First-principles data

ordered CdS0.25Te0.25Se0.5 (Pc, no. 7); Stillinger-Weber (force field); shear modulus (Hill average) 29.70 GPa; Young's modulus (Hill average) 74.91 GPa; highest zone-centre vibration of the computed cell 345.5 cm⁻¹; energy of mixing from Cd4SSe3 and Cd4STe3 in the Pmn21 structure 6.751 meV/atom; Poisson's ratio (Hill average) 0.261; longitudinal speed of sound in a polycrystal 4.047 km/s
LaNbSe4 (P2/c); SevenNet-0+D3(BJ) (machine-learned potential); shear modulus (Hill average) 10.63 GPa; Young's modulus (Hill average) 29.80 GPa; Poisson's ratio (Hill average) 0.402; longitudinal speed of sound in a polycrystal 3.319 km/s; transverse speed of sound in a polycrystal 1.346 km/s; elastic Debye temperature 153.5 K
Ag2BeI2Br2 (Fmm2, no. 42); PET-OMAD-S (machine-learned potential); shear modulus (Hill average) 5.91 GPa; Young's modulus (Hill average) 15.91 GPa; highest zone-centre vibration of the computed cell 488.4 cm⁻¹; energy of mixing from BeAg2I4 and BeAg2Br4 in the I-42m structure -0.762 meV/atom; Poisson's ratio (Hill average) 0.345; longitudinal speed of sound in a polycrystal 2.248 km/s
ordered GeS0.6Se0.4 (C2/m, no. 12); PET-OMAD-S (machine-learned potential); shear modulus (Hill average) 35.52 GPa; Young's modulus (Hill average) 90.56 GPa; Poisson's ratio (Hill average) 0.275; longitudinal speed of sound in a polycrystal 4.723 km/s; transverse speed of sound in a polycrystal 2.632 km/s; elastic Debye temperature 321.5 K
CaZrIr2 (P4/mmm); SOGGA; shear modulus (Hill average) 59.00 GPa; Young's modulus (Hill average) 154.3 GPa; elastic constant C11 208.7 GPa; elastic constant C12 94.44 GPa; elastic constant C13 103.7 GPa; elastic constant C33 182.3 GPa
CuAu-ordered InAgSe2 (P-4m2, no. 115); PET-MAD-S 1.6 (machine-learned potential); shear modulus (Hill average) 14.59 GPa; Young's modulus (Hill average) 39.74 GPa; elastic constant C11 72.00 GPa; elastic constant C12 28.48 GPa; elastic constant C13 41.18 GPa; elastic constant C33 67.93 GPa
MgPb4S4Se (C2/m); PET-OMAD-S (machine-learned potential); shear modulus (Hill average) 27.45 GPa; Young's modulus (Hill average) 69.38 GPa; Poisson's ratio (Hill average) 0.264; longitudinal speed of sound in a polycrystal 3.460 km/s; transverse speed of sound in a polycrystal 1.960 km/s; elastic Debye temperature 223.0 K
Ga2Al2AsBi3 (P3m1, no. 156); PET-OMat-S (machine-learned potential); shear modulus (Hill average) 22.34 GPa; Young's modulus (Hill average) 56.37 GPa; elastic constant C11 71.01 GPa; elastic constant C12 28.71 GPa; elastic constant C13 17.41 GPa; elastic constant C33 85.57 GPa
CdCs2SeS (Ima2, no. 46); MACE-MPA-0 (machine-learned potential); shear modulus (Hill average) 6.70 GPa; Young's modulus (Hill average) 18.02 GPa; highest zone-centre vibration of the computed cell 228.1 cm⁻¹; energy of mixing from Cs2CdS2 and Cs2CdSe2 in the Ibam structure -1.088 meV/atom; Poisson's ratio (Hill average) 0.345; longitudinal speed of sound in a polycrystal 2.574 km/s
ordered ZnSe0.25Te0.75 (P4/mmm, no. 123); SevenNet-0 (machine-learned potential); shear modulus (Hill average) 16.22 GPa; Young's modulus (Hill average) 44.03 GPa; elastic constant C11 79.73 GPa; elastic constant C12 44.04 GPa; elastic constant C13 36.16 GPa; elastic constant C33 72.27 GPa
AuCs2I (P4/mmm, no. 123); SevenNet-l3i5 (machine-learned potential); shear modulus (Hill average) 4.56 GPa; Young's modulus (Hill average) 12.18 GPa; elastic constant C11 20.19 GPa; elastic constant C12 7.91 GPa; elastic constant C13 8.28 GPa; elastic constant C33 22.31 GPa
PtRh2LaB (P4/mmm, no. 123); PET-OMat-S (machine-learned potential); shear modulus (Hill average) 51.80 GPa; Young's modulus (Hill average) 140.7 GPa; elastic constant C11 247.3 GPa; elastic constant C12 133.5 GPa; elastic constant C13 110.9 GPa; elastic constant C33 284.1 GPa
Hg4ZnS2Se3 (Imm2); PET-OMat-S (machine-learned potential); shear modulus (Hill average) 16.49 GPa; Young's modulus (Hill average) 44.17 GPa; Poisson's ratio (Hill average) 0.340; longitudinal speed of sound in a polycrystal 3.109 km/s; transverse speed of sound in a polycrystal 1.532 km/s; elastic Debye temperature 169.4 K
Ag2Mg2Ba (I4/mmm, no. 139); PET-MAD-S 1.6 (machine-learned potential); shear modulus (Hill average) 15.41 GPa; Young's modulus (Hill average) 41.05 GPa; elastic constant C11 53.19 GPa; elastic constant C12 35.06 GPa; elastic constant C13 32.73 GPa; elastic constant C33 59.39 GPa
InV2Hf3 (Cmmm, no. 65); MACE-MPA-0 (machine-learned potential); shear modulus (Hill average) 42.38 GPa; Young's modulus (Hill average) 111.5 GPa; Poisson's ratio (Hill average) 0.316; longitudinal speed of sound in a polycrystal 3.812 km/s; transverse speed of sound in a polycrystal 1.977 km/s; elastic Debye temperature 246.0 K
Ta2W5Nb (I4/mmm, no. 139); PET-OMAD-S (machine-learned potential); shear modulus (Hill average) 82.27 GPa; Young's modulus (Hill average) 222.1 GPa; elastic constant C11 356.6 GPa; elastic constant C12 191.3 GPa; elastic constant C13 191.1 GPa; elastic constant C33 358.6 GPa
AlIn2Sc3N6 (P-3m1, no. 164); PET-OMAD-S (machine-learned potential); shear modulus (Hill average) 105.7 GPa; Young's modulus (Hill average) 268.8 GPa; elastic constant C11 366.1 GPa; elastic constant C12 128.4 GPa; elastic constant C13 101.2 GPa; elastic constant C33 374.2 GPa
ordered Sr1.5Ca0.5SnO4 (Pm, no. 6); MACE-MPA-0 (machine-learned potential); shear modulus (Hill average) 51.03 GPa; Young's modulus (Hill average) 131.5 GPa; highest zone-centre vibration of the computed cell 556.0 cm⁻¹; energy of mixing from Ca2SnO4 and Sr2SnO4 in the Pbam structure 6.279 meV/atom; Poisson's ratio (Hill average) 0.289; longitudinal speed of sound in a polycrystal 5.680 km/s
A15 Mo3Pt (Pm-3n); PET-OMAD-S (machine-learned potential); shear modulus (Hill average) 97.90 GPa; Young's modulus (Hill average) 261.9 GPa; elastic constant C11 474.4 GPa; elastic constant C12 165.8 GPa; elastic constant C44 71.58 GPa; highest zone-centre vibration of the computed cell 245.7 cm⁻¹
AlTi4SiN2 (P-6m2, no. 187); PET-MAD-S 1.6 (machine-learned potential); shear modulus (Hill average) 115.0 GPa; Young's modulus (Hill average) 276.1 GPa; elastic constant C11 271.5 GPa; elastic constant C12 58.19 GPa; elastic constant C13 109.1 GPa; elastic constant C33 302.9 GPa
Mn5Si (R32); r²SCAN (remark: doubtful); shear modulus (Hill average) 63.35 GPa; Young's modulus (Hill average) 157.6 GPa; elastic constant C11 164.4 GPa; elastic constant C12 68.20 GPa; elastic constant C13 63.32 GPa; elastic constant C33 210.0 GPa
AlMo2TiC2 (P63/mmc, no. 194); PET-OMAD-S (machine-learned potential); shear modulus (Hill average) 127.4 GPa; Young's modulus (Hill average) 317.5 GPa; elastic constant C11 362.2 GPa; elastic constant C12 126.1 GPa; elastic constant C13 139.5 GPa; elastic constant C33 343.5 GPa
WScO4 (Cmmm, no. 65); PET-OMat-S (machine-learned potential) (remark: doubtful: it relaxed to a cell whose proportions differ from the given one's by over 8%); shear modulus (Hill average) 85.44 GPa; Young's modulus (Hill average) 223.0 GPa; Poisson's ratio (Hill average) 0.305; longitudinal speed of sound in a polycrystal 6.767 km/s; transverse speed of sound in a polycrystal 3.584 km/s; elastic Debye temperature 518.3 K
SiO2 (Ama2, no. 40); PBEsol; shear modulus (Hill average) 30.91 GPa; Young's modulus (Hill average) 64.08 GPa; Poisson's ratio (Hill average) 0.037; longitudinal speed of sound in a polycrystal 5.476 km/s; transverse speed of sound in a polycrystal 3.798 km/s [observed: SiO2 (amorphous): Young's modulus 70 GPa (bulk), transverse speed of sound 3.767 km/s (298 K, ultrasonic pulse); SiO2 (amorphous, vitreous silica): shear modulus 31.3 GPa (298 K, under 100 ppm water); SiO2 (amorphous, vitreous): Poisson's ratio 0.17 (298 K); SiO2 (quartz, P3221): longitudinal speed of sound 5760 m/s]
NbCu3 (P4/mmm); PET-OMAD-S (machine-learned potential); shear modulus (Hill average) 53.19 GPa; Young's modulus (Hill average) 142.7 GPa; elastic constant C11 208.1 GPa; elastic constant C12 116.1 GPa; elastic constant C13 130.5 GPa; elastic constant C33 183.6 GPa
RhAuZr (I4mm, no. 107); SevenNet-0 (machine-learned potential); shear modulus (Hill average) 20.24 GPa; Young's modulus (Hill average) 58.18 GPa; elastic constant C11 165.5 GPa; elastic constant C12 157.8 GPa; elastic constant C13 142.6 GPa; elastic constant C33 177.0 GPa
Zr2VSi2 (P4/mbm); SevenNet-0 (machine-learned potential); shear modulus (Hill average) 50.41 GPa; Young's modulus (Hill average) 136.0 GPa; elastic constant C11 204.5 GPa; elastic constant C12 125.2 GPa; elastic constant C13 129.5 GPa; elastic constant C33 174.8 GPa
RbInAsH (P3m1); PBEsol; shear modulus (Hill average) 17.54 GPa; Young's modulus (Hill average) 43.50 GPa; elastic constant C11 71.60 GPa; elastic constant C12 22.37 GPa; elastic constant C13 15.24 GPa
ordered In0.75Al0.25Sb0.5As0.5 (Pmm2, no. 25); PBEsol; shear modulus (Hill average) 24.61 GPa; Young's modulus (Hill average) 63.61 GPa; highest zone-centre vibration of the computed cell 317.1 cm⁻¹; energy of mixing from In3AlAs4 and In3AlSb4 in the Pmm2 structure 22.22 meV/atom; Poisson's ratio (Hill average) 0.292; Vickers hardness (empirical estimate) 3.716 GPa
SnAlRe (I4mm, no. 107); SevenNet-0 (machine-learned potential); shear modulus (Hill average) 23.73 GPa; Young's modulus (Hill average) 66.57 GPa; elastic constant C11 205.8 GPa; elastic constant C12 162.5 GPa; elastic constant C13 99.19 GPa; elastic constant C33 92.37 GPa
ScYN2 (P3m1, no. 156); PET-OMat-S (machine-learned potential); shear modulus (Hill average) 127.0 GPa; Young's modulus (Hill average) 305.3 GPa; elastic constant C11 340.0 GPa; elastic constant C12 91.70 GPa; elastic constant C13 78.87 GPa; elastic constant C33 356.1 GPa
half-Heusler RhTiSb (F-43m, no. 216); r²SCAN; shear modulus (Hill average) 62.02 GPa; Young's modulus (Hill average) 164.2 GPa; elastic constant C11 230.0 GPa; elastic constant C12 117.8 GPa; elastic constant C44 66.32 GPa; Poisson's ratio (Hill average) 0.324